DFT results

trisilylamine adsorbed on bare C54-TiSi2(001), coverage 0.64 per nm², reacted: split into Si3NH8 (on Si and Ti) and H (on Si and Ti), 1 Si-H bond opened | r²SCAN+rVV10 (remark: not checked against measurements; the thin slab distorts; the surface is metastable, as it has a lower form; other products may be lower) | energy change on reactive adsorption of the gas-phase molecule (negative if exothermic) -2.13 eV
tetragonal La1 Pd2 Si2 (I4/mmm, no. 139) | RPBE + Boltzmann transport (remark: the same calculation in r2SCAN missed its lab check) | electrical resistivity due to phonon scattering at 373 K, current along a 34.8 micro-ohm cm | electron-phonon resistivity at 373 K along [001] 14.5 micro-ohm cm | orientationally averaged phonon-limited resistivity at 373 K 23.7 micro-ohm cm
amorphous In-Ga-Zn-O (In:Ga:Zn = 1:2:1), 14 O atoms (those within 4 Å of the defect) at an O vacancy holding one H (charge +1; as H on metal; the missing O was bonded to 3 Ga; nearest metals Ga at 1.9 Å, Ga at 2.3 Å, Ga at 2.3 Å, Zn at 2.5 Å and Ga at 3.4 Å) | DFT (r2SCAN) (remark: not checked against measurements; a learned potential made the glass; without the cell's charged background, about 0.2 eV higher per unit of positive charge) | mean initial-state chemical shift in O 1s binding energy with respect to the same sites in the defect-free host 0.09 eV
clean α-Al2O3(0001), N atom (in C4H12NSi; bonded to 2 C and Si, and to Al of the surface) of reacted SiH3(NEt2) (split into C4H12NSi (on Al and O) and H (on Al)), surface concentration Γ = 0.73 nm⁻² | PBEsol ΔSCF on r²SCAN+rVV10 geometries (remark: its lab check passed, but had no case like this; other products may be lower) | N 1s XPS binding energy referred to the vacuum level of the surface before adsorption and calibrated to a single measured peak 404.58 eV
cubic diamond (C), substitutional titanium | DD-RSH-CAM (remark: this method missed its lab check on levels) | zero-phonon transition energy for hole capture by the q = -1 defect 4.27 eV | E_rel (h⁺ capture at q = -1) 0.20 eV | mean phonon energy of the q → q + 1 hole-capture transition with q = -1 66 meV | ΔEb (classical, nonradiative hole capture, q = -1) 20.20 eV | emission peak energy for radiative hole capture in charge state -1 4.07 eV | luminescence band width at 300 K for capture of a hole by the defect with charge -1 0.30 eV
a free-standing (110) film of 5 cation layers cut from polar orthorhombic (Pmn21) HfO2, indexed on a 3.4 × 5.1 × 3.8 Å cell, at +1.5% biaxial strain, bare | r²SCAN+rVV10 (remark: not checked against measurements; the k-mesh can miss a band edge) | E_vac − E_VBM averaged over both surfaces 7.13 eV | EA (average of both surfaces) 3.08 eV | theoretical electronic band gap (counting any surface states) 4.0 eV
gas-phase dissociative electron attachment e⁻ + TeH(OMe) → Te(OMe) + H⁻ | r²SCAN-D4//ωB97X-D3(BJ) (remark: not checked against measurements) | thermochemical threshold at 0 K 1.87 eV
cubic Ni3 Si1 (Pm-3m, no. 221), F bound to the Ni vacancy, fluorine with 1 Si and 2 Ni in its coordination shell | r²SCAN+rVV10 on rescaled r²SCAN geometries (remark: not checked against measurements) | Eb of interstitial F to the vacancy (no ZPE, Eb > 0 for attraction) 2.33 eV | F–vacancy binding energy (relative to interstitial F, positive for attraction, with r2SCAN ZPE correction) 2.35 eV
pristine W(110), reaction MoF6 → MoF5* + F* at a full inhibitor layer of aniline (bound by aniline → C6H6N* + ½ H2; 2.0 per nm²), less one molecule per cell,, lateral cell area: 1.48 nm² | rev-vdW-DF2//r²SCAN+rVV10 (remark: not checked against measurements; from a constrained structure, not a true saddle; other bonds change too) | ETS relative to the separated reactants -3.88 eV | ΔETS, inhibited minus uninhibited surface, each at its best site -1.27 eV
substitutional rhodium on an zirconium site in a-Ru50Zr50, unweighted average over sites | DFT (r2SCAN) (remark: a learned potential made the glass) | QB(Rh) -0.83 e | atomic volume of Rh from Bader analysis 19.2 Å3 | local moment on the Rh atom 0.0 μB | shortest interatomic distance from Rh 2.65 Å
oxygen interstitial at the 40.5° asymmetric Σ23 grain boundary (5 -14 3)/(-5 -13 6) in body-centered cubic molybdenum, site ranked 54 of 86 by stability with a machine-learned interatomic potential (1 = most stable), 0.66 solute atoms/nm² | LAK + Landauer transport (remark: the same calculation in r2SCAN missed its lab check on pure metals' clean boundaries) | ΔγGB (specific resistance change from the clean GB) 0.082 fΩ m² | AR 1.06 fΩ m² | mean electron reflection probability for incidence from the (5 -14 3) grain 55.7 % | mean electron reflection probability for incidence from the (-5 -13 6) grain 55.0 % | specific Landauer conductance (per unit area) 0.5234 ×10¹⁵ S/m²
monoclinic HfO2(010) between Pt(111) electrodes, Hf atom (bonded to 6 O at 2.00 to 2.23 Å; 3.0 Å into the monoclinic HfO2(010) from the electrode's outer plane) in a stack | PBEsol ΔSCF on r²SCAN geometries (remark: atoms' shifts narrowly missed their lab check; one small model of the interface; the oxide's binding energies are probably too high) | ΔEB(Hf 4f) relative to HfF4 vapor (solid referred to the Fermi level, vapor to the vacuum level) -9.15 eV